DFT results

compound, symmetry, case, functional, remark, highest Γ-point phonon frequency [cm⁻¹]
tetragonal NiTa8Si3, P422, -, r²SCAN, without LO-TO splitting, 447
Sr2RuAlO6, Fm-3m, -, HSE12s, not the ground state; without LO-TO splitting, 867
monoclinic Bi2Cd2Sr, C2/m, using the SrZn2Bi2 cell parameters, r²SCAN, without LO-TO splitting, 137
AuAgCl6, P312, +3.38% shear strain between [0001] and [1-100], DFT-LDA, without LO-TO splitting, 292
tetragonal Ru6WNbSi4, I4/mmm, external pressure of 6 GPa, PET-OMat-S (machine-learned potential), without LO-TO splitting, 415
tetragonal Ni3Fe, I4/mmm, -, r²SCAN, without LO-TO splitting, 288
tetragonal CdMg3O4, P4/nmm, -, SevenNet-0 (machine-learned potential), without LO-TO splitting, 597
orthorhombic Au5Ti, Cmmm, external pressure of 5 GPa, GGA-PBEsol, without LO-TO splitting, 219